Calculated properties

[BLYP] YbAs in #225: lattice parameter along the a axis = 5.925 angstrom [lab value: a = 5.698 Å (NaCl type)]
[LAK] C15 CeAl2: lattice parameter along the a axis = 8.074 angstrom [lab value: a = 8.04 Å (C15 (Cu2Mg type))]